Compound	Symmetry	Case	Functional	Remark	Result
TiMnCoSn	F-43m	+3% biaxial strain in the (001) plane, other dimensions held	r²SCAN-L	-	DOS near EF (about ±0.2 eV) 0.196 states/eV per atom; mean carrier speed at the Fermi energy 1.389 10⁵ m/s; E_strained − E_unstrained 30.72 meV/atom; ⟨σ∥⟩ (tension positive) 11.18 GPa
Ga₂InP₂As	I-4m2	at 1.5 gigapascals	r2SCAN	-	lattice constant a 3.977 angstrom; c 17.00 angstrom; calculated density 4.834 g/cc; avg. NN distance rNN 2.408 angstrom; minimum first-shell distance around In 2.517 angstrom; longest In–X distance (X = first-shell neighbor) 2.517 angstrom
Ir4P4Te3S	R3	+3% biaxial strain in the (0001) plane, other dimensions held	MACE-MPA-0 (machine-learned potential)	without LO-TO splitting	highest optical phonon frequency at Γ 343 cm-1
CuInSe₂ (copper indium selenide)	Pm	at 0.5 gigapascals	LDA	-	lowest optical phonon frequency at Γ (imaginary shown as negative) 35.63 cm-1
Mn₂TbB₂	I4/mmm	-	r2SCAN	not the ground state	DOS near EF (about ±0.2 eV) 1.302 states/eV per atom; spin polarization around the Fermi energy -70.94 %; largest atomic spin magnetic moment 6.019 μ_B
RuZr₅	Cmmm	-	PBEsol	without LO-TO splitting	highest optical phonon frequency at Γ 210 cm-1
CuNiY₂C	P4/mmm	-	r²SCAN+rVV10	-	heat of formation -0.36 eV/atom
Sc₃YS₄	Pm-3m	-	PET-OMAD-S (machine-learned potential)	-	shear sound speed (polycrystalline) 3.575 km s⁻¹; Debye temperature from elastic constants 453.1 K
PdHfGeSi	Pmn2₁	-	PBEsol	-	bulk elastic modulus 136 GPa
Cu₂LuLaO₂Te₂	P4mm	-	HSE06	-	lowest optical phonon frequency at Γ (imaginary shown as negative) 46.14 cm-1
MgLaGe2	P4/mmm	-	optPBE-vdW	-	average volume per atom 23.4 Å³ per atom
ZnBeTeSe	Pmc2₁	-	r2SCAN	-	average volume per atom 22.6 Å³ per atom
VSrAsO₆	P312	-	r²SCAN+rVV10	-	heat of formation -2.37 eV/atom
CaMgPd2Si2	P-3m1	-	GAM	-	lowest optical phonon frequency at Γ (imaginary shown as negative) 96.79 cm-1
Sc₂BaO₂	I4/mmm	-	PBEsol	-	average volume per atom 23.6 Å³ per atom
Li₃SbS₃Te	R3m	-	PBEsol	-	bulk elastic modulus 8 GPa
ordered Mg₀.₅Hg₀.₅Se	I-42d	-	HSE06	-	heat of formation -0.86 eV/atom
SrBaGe	F-43m	-	HSE12	-	computed E_gap 0.73 eV
Ni2Cu2InSn	I4mm	-	r2SCAN	without LO-TO splitting	highest optical phonon frequency at Γ 235 cm-1
Cd₄BeSe₃Te₂	Imm2	-	r2SCAN	-	hole effective mass mh* harmonically averaged over directions 0.265 m_0
SnGeSi	P3m1	-	vdW-DF3-opt2	-	heat of formation 0.13 eV/atom
Mo2Sn3Pb	Fmm2	-	rSCAN	doubtful: it includes the strain energy of another functional's geometry	heat of formation 0.14 eV/atom
Sn₂CdSe₂Te	P3m1	biaxially strained by +3% in the (0001) plane	HSE06	-	computed E_gap 0.43 eV
SnGeSi₄	Imm2	-	PET-OMat-S (machine-learned potential)	-	average volume per atom 23.2 Å³ per atom